{"compound": "cubic Gd₃In₅O₁₂", "space_group": "Ia-3d", "method": "PET-OMat-S (machine-learned potential)", "remark": "without LO-TO splitting", "maximum zone-center phonon frequency (no LO-TO splitting) [cm⁻¹]": 636}
{"compound": "tetragonal CaScAl₆", "space_group": "P4/mmm", "system": "under biaxial strain of -1.5% in the (001) plane", "method": "r²SCAN", "unit cell dimension a [Å]": 4.120, "lattice parameter c [Å]": 8.391, "density ρ [g/cm³]": 2.878, "mean nearest-neighbor separation [Å]": 2.900, "minimum first-shell coordination distance d_min of Sc [Å]": 2.895, "longest Sc–X distance (X = first-shell neighbor) [Å]": 2.914}